Simulation summary

| Formula | Space group | Case | Theory | Result |
|---|---|---|---|---|
| MnGeO₄H₂ | No. 43 | - | r2SCAN+U | largest atomic magnetic moment 4.20 μB; J_s 0.00 T; energy advantage of parallel spin alignment over the best alternative arrangement -12 meV per magnetic atom |
| Mn₆LiGe₄Si₂ | No. 191 | - | DFT-PBE | ΔH_f -0.2 eV atom⁻¹ |
| MgTaO₄H | No. 6 | - | DFT-r2SCAN | atomic volume 10 Å³/atom |
| TlCsI₄ | No. 180 | - | DFT-PBE | density 3.09 g/cm³; formation energy ΔE_cp relative to the most competing phases 48 meV/atom; energy of cohesion 2.07 eV atom⁻¹ |
| Y₂Te₄O₁₁ | No. 15 | - | DFT-r2SCAN | ΔH_f -2.0 eV atom⁻¹ |
| PbMg2F6 | Fm-3m | - | DFT-HSE06 | calculated minimum direct band gap 6.76 eV; density 5.05 g/cm³; formation energy ΔE_cp relative to the most competing phases 58 meV/atom |
| CrTeCl | No. 156 | - | r2SCAN+rVV10 | calculated energy gap 0.6 eV |
| AlSi2P5 | P21 | start: HSE06 | GW (G0W0 from HSE06) | calculated energy gap 0.4 eV |